DFT results

| Formula | Space group | System | Method | Result | measured |
|---|---|---|---|---|---|
| monoclinic Ga$_{2}$Al$_{2}$SiO$_{8}$ | C2/m | - | r2SCAN meta-GGA | electron band mass 0.36 m₀ | - |
| α-B | R-3m | +2.4% shear strain between [1-100] and [0001] | DFT (PBEsol) | static dielectric constant κ 10 | unstrained B (β-rhombohedral, R-3m): static permittivity 10.6 |